Within optB88-vdW//r²SCAN+rVV10, the reaction MoCl4* + H2 → MoHCl3* + HCl on amorphous SiO2 with 4.1 OH per nm², carrying the product of O-H* + MoCl5 → O-MoCl4* + HCl (1.45 nm² cell) (remark: not checked against measurements; one patch of a glass that a learned potential made; the precursor's own reaction is doubtful; the slab has a lower form) is found to have a ΔE_rxn (separated reactants → separated products) of 1.16 eV.
Within transition-state theory on optB88-vdW//r²SCAN+rVV10, the reaction C3H9Si* + H2 → C3H10Si + H* at a full inhibitor layer of (dimethylamino)trimethylsilane (bound by SiMe3(NMe2) + H* → SiC3H9* + C2H7N; 2.5 per nm²) on amorphous HfO2 with 6.7 OH per nm² (1.19 nm² cell, gas at 10 Pa) (remark: r2SCAN+rVV10 missed its lab check on layers' densities and losses; one patch of a glass that a learned potential made; with estimated vibrations) is found to have a log k (base 10, k in s⁻¹) for the surface reaction from the adsorbed state at 250 °C of -14.0.
Within ωB97M-V//ωB97X-D3(BJ), gaseous Ni(CO)3(CNMe) (name: tricarbonyl(methyl isocyanide)nickel) is found to have a cation energy change on optimisation from the neutral molecule's geometry of -0.60 eV.
TiSnSb in Fddd (r2SCAN structure, axes a < b < c) was studied in LAK + Boltzmann transport with a constant relaxation time (remark: the same calculation in r2SCAN missed its lab check on Hall coefficients for a constant mean free path; the mean Hall coefficient's sign depends on the scattering that is assumed), where its ordinary Hall coefficient for B ∥ a and ωcτ ≪ 1 at 295 K (RH < 0 for electrons) equals -0.630 ×10⁻¹⁰ m³/C, its ordinary Hall effect (OHE) coefficient in a weak b-axis magnetic field at 295 K (negative for electrons) equals -8.00 ×10⁻¹⁰ m³/C, its RH (ordinary, B → 0, B ∥ c, T = 295 K, negative if electron-like) equals -2.76 ×10⁻¹⁰ m³/C and its orientation-averaged normal Hall coefficient at 295 K (low field, negative for n-type conduction) equals -3.80 ×10⁻¹⁰ m³/C.
Within ωB97M-V//r²SCAN+rVV10, the etch step *Al + *OH + HF(g) + NH3(g) → *Al-F + H2O(g) + NH3(g) (HF turning OH into H2O, with NH3 as the proton's relay) on hydroxyl-covered alpha-Al2O3(0001) with 15.3 OH groups per square nanometer in bridging positions (surface area of 1.37 nm² per cell) (remark: not checked against measurements; a lower path may exist; a surface atom is also pulled from its site) is found to have an intrinsic activation energy (relative to the adsorbed reactant) of 1.62 eV, a transition state energy with respect to the separated reactants of 0.46 eV and an Ea,reverse relative to an intermediate of 0.33 eV.
Within r2SCAN meta-GGA, an O atom (bonded to 2 In and 2 Zn; 3.42 Å from the defect) at an O vacancy holding one H (charge +1; as H on metal; the missing O was bonded to 4 In; nearest metals In at 2.0 Å, In at 2.3 Å, In at 2.4 Å, In at 2.4 Å and In at 3.4 Å) in amorphous InGaZnO_x (In/Ga/Zn molar ratio 3/1/2) (remark: such values missed their lab check; a learned potential made the glass; the structure isn't a minimum in HSE06; includes a lasting rearrangement of the glass) is found to have a ¹⁷O C_Q of 2.41 MHz and a quadrupole asymmetry parameter η of 0.46.
Within r2SCAN meta-GGA, hcp-Ru STGB (10-13)[1-210] with Co solute (Ru substitutional site, 1.3 Å off the boundary plane, 1 solute/0.67 nm²) (remark: this method missed its lab check) is found to have a solute binding energy relative to a substitutional site in bulk Ru, negative if bound of -0.36 eV.
Within r²SCAN + Boltzmann transport with a constant mean free path, Hf2Zn in I4/mmm (r2SCAN-relaxed structure) (remark: this method missed its lab check) is found to have an ordinary Hall coefficient for B ∥ a and ωcτ ≪ 1 at 295 K (RH < 0 for electrons) of -3.03 ×10⁻¹⁰ m³/C, a RH (ordinary, B → 0, B ∥ c, T = 295 K, negative if electron-like) of -1.84 ×10⁻¹⁰ m³/C and an orientation-averaged normal Hall coefficient at 295 K (low field, negative for n-type conduction) of -2.63 ×10⁻¹⁰ m³/C.
Within r²SCAN+rVV10, the reaction GaCl2* → GaCl* + Cl* (decomposition of an adsorbed fragment; the group's Cl moves to a surface Si atom that is three or more bonds from its site, and its Ga atom bonds to a surface Si atom that is two bonds from its site) at the two atoms of one dimer (Si-GaCl2 and Si-Cl) on otherwise unpassivated Si(001)-(2×1) (A = 2.36 nm² per surface cell) (remark: not checked against measurements; the reference surface isn't in its lowest form) is found to have an energy of reaction to the product, lowest-energy site found of -1.11 eV.
Within r²SCAN ΔSCF, an O atom (neighbours Ga at 1.89 Å (which has 5 O), In at 2.13 Å (5 O), In at 2.14 Å (6 O)) in amorphous In-Ga oxide (In:Ga = 1:1) (defect-free, quenched sample 4) (remark: not checked against measurements; a learned potential made the glass) is found to have a ΔBE(O 1s) relative to the O mean in the defect-free film of -0.83 eV.
the second transition state in the aqueous oxidation of the Si-Si bond of Si(SiH3)(OH)2-SiH3 (a cluster model of silicon) by peracetic acid with HF (3 further explicit waters, etchant at 1 mol/L, its parts already together, multistep oxidation; at this point: Si-O forms, Si-Si breaks, O-O breaks and 3 H transfers) was studied in ωB97M-V/SMD//B3LYP-D4, where its Wiberg bond index of the Si–Si bond to the leaving group equals 0.76, its IAO net charge q(Si) of the central atom equals 1.15 e and its charge of the departing Si atom in the intrinsic atomic orbital basis equals 0.34 e.
Pca2₁ ZrO2 with 6.25% Y on cation sites, compensated by vacancies on 1.56% of O sites (ε = -1% (biaxial), (111) film, Zr30Y2O63 SQS supercell, uniform P reversal, oxygen moving across the cation planes via a Pbcm structure) was studied in DFT-LDA (remark: the same calculation in r2SCAN+rVV10 missed its lab check; real films switch at far lower fields), where its forward intrinsic coercive field (maximum-slope estimate from the switching path) equals 15.8 MV/cm and its Ec (intrinsic, max. path slope, backward) equals 14.3 MV/cm.
Within ωB97M(2)//PBE0-D3(BJ), gaseous Co(Me-amd)2 (Me-amd: N,N'-dimethylacetamidinato) (remark: a ground state's spin is unsure) is found to have an energy of the doublet relative to the quartet of -19.8 kJ/mol.
1-octanethiol adsorbed on a-Si3N4 with an areal density of 4.3 per nm² for NH2 and 4.3 per nm² for NH (2.33 nm² periodic slab, gas held at 10 Pa) was studied in transition-state theory on rev-vdW-DF2//r²SCAN+rVV10 (remark: not checked against measurements; one patch of a glass that a learned potential made; the slab has a lower form), where its lg θeq for molecular adsorption at 250 °C, with no reactions considered equals -6.7.
A F_N center in alpha-GaN (direction-averaged, q = +2, n_def = 1e20 cm⁻³, carrier-phonon scattering not included) was studied in r²SCAN + T-matrix and Boltzmann transport (remark: this method missed its lab check on dopants that give free carriers; the defect's scattering is probably a little low), where its lattice thermal conductivity at 300 K with a boundary scattering length of 20 nm equals 15.6 W/mK, its lattice thermal conductivity at 300 K with a boundary scattering length of 100 nm equals 32.1 W/mK and its lattice thermal conductivity at 300 K with a boundary scattering length of 1000 nm equals 61.1 W/mK.
An O atom (bonded to 1 In and 2 Zn; 1.73 Å from the defect) at interstitial H (charge -1; as a hydroxyl; nearest metals Zn at 2.6 Å, In at 2.7 Å, In at 2.7 Å, In at 2.8 Å and Zn at 3.0 Å) in amorphous InGaZnO_x (In/Ga/Zn molar ratio 2/1/2) was studied in LAK on r²SCAN geometries (remark: such values missed their lab check; a learned potential made the glass; metals trap two of the electrons, and in HSE06 such forms are almost never as stable as charge +1; includes a lasting rearrangement of the glass; the sign means little, as η is near 1), where its ¹⁷O C_Q equals 3.01 MHz.
substitutional C on the Cl site in freestanding BiOCl monolayer was studied in HSE06 hybrid DFT (remark: the same atoms are lower as another defect; such sites, shapes and spins missed their lab check), where its N_↑ − N_↓ (q = +2) equals 1 μ_B, its shortest C–O interatomic distance at charge +2 equals 1.33 Å, its C Bader charge, charge state +2 equals 0.86 e, its N_↑ − N_↓ (q = +1) equals 0.0 μ_B, its shortest C–O interatomic distance at charge +1 equals 1.41 Å and its C Bader charge, charge state +1 equals 0.38 e.
Within rev-vdW-DF2, CH3CH2CH3 adsorbed on Ni/Si-terminated NiSi(111) (remark: this method missed its lab check on binding energies) is found to have a Gibbs adsorption energy within the harmonic approximation at 200 °C and 10 Pa of 0.72 eV, a Gibbs adsorption energy within the harmonic approximation at 300 °C and 10 Pa of 0.93 eV and a Gibbs adsorption energy within the harmonic approximation at 400 °C and 10 Pa of 1.14 eV.
Within LC-ωPBE-D3(BJ)/SMD//B3LYP-D4, the aqueous cleavage of the Si-O bond of Si(OH)F2-OSiH3 (a cluster model of SiO2) by H2F3⁻ (3 further explicit waters, etchant at 1 mol/L, associative path) (remark: this method missed its lab check) is found to have a Gibbs energy of the third reaction intermediate (adduct) minus the summed Gibbs energies of the individual reactants at 25 °C of -17.5 kJ/mol, a free energy of the adduct INT4 relative to the isolated reactants at 25 °C of -16.5 kJ/mol, a Gibbs energy of the fifth transition state relative to the separated reactants (Si-O breaks and H transfer, 25 °C) of 11.5 kJ/mol and a ΔG(separated reactants → product complex) at 25 °C of -35.7 kJ/mol.
Al(CH2CHCH2)I adsorbed on Al/Ni-terminated NiAl(110) was studied in rev-vdW-DF2 (remark: this method missed its lab check), where its E_f (vs. Al(s), CH4(g), HI(g), H2(g)) equals 0.68 eV.
Within r2SCAN meta-GGA, an O atom (bonded to 2 Ga and 1 Zn; 2.90 Å from the defect) at an O vacancy (charge 0; the missing O was bonded to 2 In and 1 Ga; nearest metals In at 1.0 Å, In at 2.2 Å, Ga at 2.9 Å, Ga at 3.4 Å and Zn at 3.7 Å) in amorphous InGaZnO4 quenched at 270 K/ps (remark: not checked against measurements; a learned potential made the glass; the structure isn't a minimum in HSE06; with the core hole its sign may differ) is found to have a ΔEB(O 1s, initial state) with respect to the pristine-film O average of -0.17 eV and an O 1s BE shift (initial state only, same atom, defective minus pristine) of -0.29 eV.
Within r²SCAN+rVV10//rev-vdW-DF2, the decomposition step of surface-bound cyclic CH2CH2CH2CH2CH2 to cyclic CH2CH2CH2CH2CH plus adsorbed H on W(110) (remark: not checked against measurements) is found to have a ΔE of reaction with adsorbates at infinite separation of -1.07 eV.
Within harmonic transition-state theory on optB88-vdW//rev-vdW-DF2, the surface reaction MoO(acac)(ads) → Mo(acac)(ads) + O(ads) on Mo(321) (acac: acetylacetonate) (remark: the same calculation in rev-vdW-DF2 missed its lab check on barriers; the barrier may be far too high, as the path may not begin at the reactant's lowest pose) is found to have a log10 of the rate constant of the forward reaction in s⁻¹ at 200 °C of -0.4, a log10 of the rate constant of the forward reaction in s⁻¹ at 300 °C of 1.9, a log10 of the rate constant of the forward reaction in s⁻¹ at 400 °C of 3.5 and a log10 of the backward rate constant in site⁻¹ s⁻¹ at 300 °C and unit coverages of 5.2.
Within harmonic transition-state theory on rev-vdW-DF2, CH3NC(CH3)NCH2* + O* -> CH3NC(CH3)NCH* + OH* on Ni (111) (remark: this method missed its lab check on barriers) is found to have a log10 of the forward reaction rate per site in s⁻¹ at unit coverages and 200 °C of 1.6, a log10 of the forward reaction rate per site in s⁻¹ at unit coverages and 300 °C of 3.7, a log10 of the forward reaction rate per site in s⁻¹ at unit coverages and 400 °C of 5.2 and a log10 of the backward rate constant in site⁻¹ s⁻¹ at 300 °C and unit coverages of 4.2.